Calculated properties

We ran DFT-r2SCAN on intermetallic Nb₂VAl₃ [C2/m] and found that its density of states within about 0.4 eV of the Fermi level is 0.553 states/eV per atom and its highest zone-centre vibration of the computed cell is 334.8 cm⁻¹.
We ran DFT-r2SCAN on intermetallic Hf₂VMo₂ [R3̄m] and found that its lattice constant a is 4.640 Å, its lattice constant c is 13.96 Å, its density is 11.48 g/cm³, its mean distance to the nearest neighbour is 2.712 Å, its shortest distance from V to its first shell of neighbours is 2.869 Å and its longest distance from V to its first shell of neighbours is 3.183 Å.
When intermetallic BaTiIrIn [F4̄3m] is calculated with N12 (remark: without LO-TO splitting), the top optical phonon is 164 cm⁻¹.
We ran PET-OMAD-S (machine-learned potential) on Mg₅HgS₂Se₂Te₂ [P1] and found that its lowest optical phonon at the zone centre (negative if imaginary) is 32.78 cm⁻¹.
We ran DFT-PBEsol on GeTa3C3Sn [Amm2] and found that its volume is 16.6 Å³ per atom.
We ran SevenNet-0 (machine-learned potential) on InSbO₃ [R3m] and found that its lowest optical phonon at the zone centre (negative if imaginary) is 103.9 cm⁻¹.
We ran r2SCAN+D3(BJ) on Ga₅N₂As₃ [R3m] and found that its volume is 17.7 Å³ per atom.
We ran DFT-HSE06 on AgInC4P2N2 [Cmm2] and found that its calculated band gap is 4.36 eV.